DFT results

* tetragonal V₅Mn₄Os in No. 123: r2SCAN (remark: 57% if the elements aren't told apart) fractional area of the dominant set of symmetry-equivalent faces on the Wulff polyhedron 34 %
* monoclinic MgZr₂N₃ in No. 12: r2SCAN (remark: 100% if the elements aren't told apart) fractional area of the dominant set of symmetry-equivalent faces on the Wulff polyhedron 67 %
* BaLa3Te4 in Cmmm: r2SCAN+rVV10 (remark: 100% if the elements aren't told apart) fractional area of the dominant set of symmetry-equivalent faces on the Wulff polyhedron 67 %
* tetragonal ordered Hf₀.₅Zr₀.₅ in No. 123: r2SCAN+rVV10 (remark: 29% if the elements aren't told apart) fractional area of the dominant set of symmetry-equivalent faces on the Wulff polyhedron 22 %